DFT results

| crystal | space group | system | functional | remark | result |
|---|---|---|---|---|---|
| As5 B1 Ga4 | I-4, #82 | neutral vacant As site (next to 4 Ga), 40-atom cell, from the pure elements | HSE06 | doubtful: it includes the strain energy of another functional's geometry | ΔEf 3.76 eV |
| V2AuS4 | Imm2 | (100) surface, 6.3 Å film | r2SCAN+rVV10 | - | electronic density of states near the Fermi level (within about 0.2 eV) 0.263 states/eV per atom |
| Ru3Ge7 | Im-3m | neutral Ru vacancy, 40-atom cell, Ge-rich | HSE06 | doubtful: it includes the strain energy of another functional's geometry | ΔEf 1.13 eV |
| Ni2 P1 Pd1 | Cmcm, #63 | - | MACE-MPA-0 (machine-learned potential) | - | average volume per atom 12.2 Å³ per atom |
| Ba1 Cu1 Mn1 Se3(110) surface | Cmcm, #63 | 3.8 Å film | MACE-MPA-0 (machine-learned potential) | - | surface energy 0.30 J/m2 |
| Al1 Ga6 La8 Tl1 | Fmm2, #42 | - | GAM | - | electronic density of states near the Fermi level (within about 0.4 eV) 1.474 states/eV per atom |
| Cd1 S5 Te1 Zn5 | P3m1, #156 | neutral vacant Zn site (site 1 of 5), 36-atom cell, from the pure elements | r²SCAN | - | ΔEf 3.91 eV |
| CaFeNiSi2 | I-4m2 | (100) surface, 7.7 Å film | HSE06 | - | net magnetization 0.49 μ_B/atom |
| S1 Se2 Te1 Zn4 | R3m, #160 | - | MACE-MPA-0 (machine-learned potential) | - | lowest optical phonon frequency at Γ (imaginary shown as negative) 35.62 cm-1 |
| Hf1 S1 Se1 | C2/m, #12 | isolated sheet, 1 layer | vdW-DF-cx | - | valence band maximum below the vacuum level 5.89 eV |
| Co3 V1 Zr2 | P6_3/mmc, #194 | - | SevenNet-l3i5 (machine-learned potential) | - | lowest optical phonon frequency at Γ (imaginary shown as negative) 69.30 cm-1 |
| Si2Se | Cmcm | sheet, 1 layer | r²SCAN | - | theoretical bandgap energy 0.27 eV |
| Pd8Au | C2/m | - | PET-MAD-S 1.6 (machine-learned potential) | - | average volume per atom 15.3 Å³ per atom |
| Ga2 Nb1 V2 | P4/mbm, #127 | Fe-for-vanadium substitution, 1 in 12 | LDA | doubtful: it includes the strain energy of another functional's geometry | energy of substitution 0.73 eV |
| As2 Cu2 Hf1 | P-3m1, #164 | neutral He at an interstitial site, 30-atom cell, from the pure elements | r²SCAN | - | ΔEf 1.16 eV |
| Co1 Ti2 Zn1 | P4/mmm, #123 | - | HSE06 | - | theoretical bandgap energy 0.00 eV |